Calculated properties

Within r2SCAN meta-GGA, O interstitial near the interface between Al2O3 and As-terminated In0.5Ga0.5As(001) (0.4 Å into the In0.5Ga0.5As from interface 1, the upper As-terminated (001) face of In0.5Ga0.5As against Al2O3, bonded to 3 Al at charge 0, bonded to 3 Al at charge -2) (remark: one site in one model; one charge is only metastable; the defect moves or rebonds away from this site; its depth differs with its charge; the same calculation in HSE06 missed its lab check) is found to have an Et − Ev (0/-1), In0.5Ga0.5As of -1.11 eV.